At the r²SCAN+rVV10 level, NiNb2S5 [Cmcm, no. 63] shows an average volume per atom of 19.7 Å^3/atom. At the r²SCAN level, Li7NbO4F4 [Fmm2, no. 42] shows a magnetization M of 0.00 μB/atom. According to r²SCAN, layered perovskite BaHoCo2O5 [P4/mmm, no. 123] has a formation energy from the elements of -2.34 eV atom⁻¹. According to r²SCAN, La2O2Te [I4/mmm] (temperature: 300, carriers: holes, doping: 19) has an AMSET-calculated p-type mobility at room temperature along the axis with the second-highest mobility of 31 cm² V⁻¹ s⁻¹, a fraction of hole scattering due to polar phonons in the pure crystal at room temperature of 94 %, a hole mobility at p = 10¹⁹ cm⁻³ and 300 K (AMSET) of 34 cm² V⁻¹ s⁻¹, a p-type conductivity at p = 10¹⁹ cm⁻³ and 300 K (AMSET) of 55 S/cm, a peak p-type ZT at room temperature with an assumed lattice thermal conductivity of 0.18 and a deformation potential constant for holes of 5.3 eV.